First-principles data

Calculations on LaScO₃ in P-6m2 with LDA (remark: doubtful: it includes the strain energy of another functional's geometry) yield an energy of formation of -3.55 eV per atom. Calculations on BaIrPtO₆ in P312 with optB86b-vdW (remark: doubtful: it includes the strain energy of another functional's geometry) yield an energy of formation of -1.32 eV per atom. Calculations on MgRuNiGa in F-43m with HSE06 (remark: doubtful: it includes the strain energy of another functional's geometry) yield an energy of formation of -0.35 eV per atom. With LDA, we obtain for InAl₄As₂Sb₃ in R3m (remark: doubtful: it includes the strain energy of another functional's geometry) an energy of formation of -0.19 eV per atom. With MS1, we obtain for Rb₂LiCrBr₆ in P-3m1 (remark: doubtful: it includes the strain energy of another functional's geometry) an energy of formation of -1.57 eV per atom. With r2SCAN, we obtain for chalcopyrite ZnSnAs2 in I-42d an energy of formation of -0.27 eV per atom. In experiments on it, the formation enthalpy is -58.6 kJ/mol. Calculations on ZrTa₂C in Cmmm with r2SCAN+rVV10 (remark: doubtful: it includes the strain energy of another functional's geometry) yield an energy of formation of -0.51 eV per atom. Calculations on Ga4Si2SeS in I-4 with vdW-DF-cx (remark: doubtful: it includes the strain energy of another functional's geometry) yield an energy of formation of -0.27 eV per atom. Calculations on Li4SSe in P4/mmm with vdW-DF2 (remark: doubtful: it includes the strain energy of another functional's geometry) yield an energy of formation of -1.50 eV per atom. Calculations on CdHg3S2TeSe in Imm2 with r2SCAN yield an energy of formation of -0.31 eV per atom. Calculations on CsRbAuP in Ama2 with PET-MAD-S 1.6 (machine-learned potential) yield an energy of formation of -0.56 eV per atom. With BEEF-vdW, we obtain for NiCo in P2/m (remark: doubtful: it includes the strain energy of another functional's geometry) an energy of formation of 0.01 eV per atom. With PBEsol, we obtain for Pb4Cd2Te3Se3 in C2 an energy of formation of -0.40 eV per atom. Calculations on ZrSnS₄ in Imma with PBEsol yield an energy of formation of -0.93 eV per atom. With r2SCAN-L, we obtain for Hf₄CN in Cmmm (remark: doubtful: it includes the strain energy of another functional's geometry) an energy of formation of -1.03 eV per atom. With r2SCAN+rVV10, we obtain for TiHf₈ in P6/mmm an energy of formation of 0.07 eV per atom. With LDA, we obtain for Ba₃ZrRu₂O₉ in P6₃/mmc (remark: doubtful: it includes the strain energy of another functional's geometry) an energy of formation of -2.74 eV per atom. Calculations on a sheet of Hf2Zr3Se7Te3 in Cm (1 layer) with rVV10 yield an energy of formation of -1.04 eV per atom. Calculations on SrPdAuSi₂ in I-4m2 with GAM (remark: doubtful: it includes the strain energy of another functional's geometry) yield an energy of formation of -0.37 eV per atom. With PBEsol, we obtain for Cd₂Sn₂PSb₃ in C2 an energy of formation of 0.00 eV per atom. With HSE06, we obtain for Be₃HgTe₄ in P-43m an energy of formation of -0.38 eV per atom. Calculations on Sc₂PdCu in P4/mmm with PET-OMAD-S (machine-learned potential) yield an energy of formation of -0.59 eV per atom. Calculations on a sheet of Tl2O2ClBr in Pmm2 (1 layer) with SevenNet-0+D3(BJ) (machine-learned potential) yield an energy of formation of -0.73 eV per atom. Calculations on Ca₂SnO₄ in Pbam with HSE06 yield an energy of formation of -2.53 eV per atom. With SCAN+rVV10, we obtain for BaSr₂Zn in P4mm (remark: doubtful: it includes the strain energy of another functional's geometry) an energy of formation of -0.10 eV per atom. Calculations on Mg2LaInSi in I4mm with AM05 (remark: doubtful: it includes the strain energy of another functional's geometry) yield an energy of formation of -0.38 eV per atom. Calculations on Cu2HPS4 in P1 with r2SCAN yield an energy of formation of -0.31 eV per atom. With optB88-vdW, we obtain for alpha-NiMoO₄ (remark: doubtful: it includes the strain energy of another functional's geometry) an energy of formation of -1.80 eV per atom. In experiments on it, the formation enthalpy is -251.3 kcal/mol, or -1.816 eV/atom (298 K). Calculations on Co₅Pd in P4/mmm with MS-B86bl (remark: doubtful: it includes the strain energy of another functional's geometry) yield an energy of formation of 0.00 eV per atom. Calculations on NaSrAs in F-43m with PBEsol yield an energy of formation of -0.84 eV per atom. Calculations on AuCuIn in I4/mmm with PBEsol yield an energy of formation of -0.12 eV per atom. Calculations on Hf₂Ti₃MoSi₄ in Pm with LDA (remark: doubtful: it includes the strain energy of another functional's geometry) yield an energy of formation of -0.78 eV per atom.